Formula, Space group, Case, Method, Remark, Result, experimental value
In₄GaP₅, I4̄m2, "(100) facet, 6.1 Å film", r2SCAN+D3(BJ), -, ionization energy 5.3 eV, -
MnRh2Ga, Fm-3m, -, HSE06, -, density of states within about 0.2 eV of the Fermi level 0.256 states/eV per atom; spin polarisation near the Fermi level 2.22 %; largest spin moment on one atom 4.189 μB, -
CaSc4Pd5, -, "(110) film, about 9 Å thick (on the ordered crystal's own axes), with Ba for the outermost Ca", HSE06, -, computed band gap 0.0 eV, -
HfTi₃Pd₂, P4mm, "(110) facet, 6.6 Å film", PBEsol, -, density of states within about 0.2 eV of the Fermi level 1.599 states/eV per atom, -
Ti3Mo2Cu, P4/mmm, -, PBEsol, -, density of states within about 0.4 eV of the Fermi level 1.113 states/eV per atom, -
NbWMo₂, F4̄3m, "(110) facet, 9.0 Å film", PBEsol, -, work function 4.7 eV, -
Y₆RhIn₂, P6̄2m, "neutral antisite In on the Y sublattice (In_Y) (14-fold site), 27-atom cell", r²SCAN, -, density of states within about 0.4 eV of the Fermi level 1.067 states/eV per atom, -
Rb₄Zn₂PbSn, Amm2, "neutral vacancy on the Sn sublattice (V_Sn), 32-atom cell, from the pure elements", r²SCAN, -, formation energy 2.2 eV, -
1T-TiS2, P-3m1, "Ir substituting for Ti, 1 in 9", optB88-vdW, doubtful: it includes the strain energy of another functional's geometry, substitution energy 3.5 eV, -
YAgPd₆O₈, Pm3̄, "neutral vacancy on the O sublattice (V_O), 32-atom cell, from the pure elements", vdW-DF-cx, doubtful: it includes the strain energy of another functional's geometry, formation energy 3.0 eV, -
Fr₂PtH₂, I4/mmm, "(100) facet, 4.4 Å film", r²SCAN, -, surface energy 0.3 J/m², -
V2MnSn3Si3, C2, -, PET-OMat-S (machine-learned potential), -, formation energy 0.1 eV per atom, -
GaAl₃As₄, R3m, "Sn substitutional on Al (Sn_Al) (site 4 of 6), 1 in 18", r2SCAN+rVV10, -, computed widest gap near the Fermi level 1.206 eV; computed gap between filled and empty levels 0.000 eV, "undoped Ga0.25Al0.75As (alloy, F-43m): band gap = 2.0 eV (300 K, indirect, Schottky barrier photoresponse)"
Co₆Fe₃AlIn₂, Immm, -, r2SCAN+rVV10, -, formation energy -0.1 eV per atom, -
CuCo₃Ni₂S₈, R3m, "Cd substitutional on Ni (Cd_Ni) (4-fold site), 1 in 4", PBEsol, -, density of states within about 0.4 eV of the Fermi level 0.430 states/eV per atom, -
Bi₂Sb₄SeTe₈, C2/m, -, HSE06+D3(BJ), -, electron effective mass 0.11 electron masses, -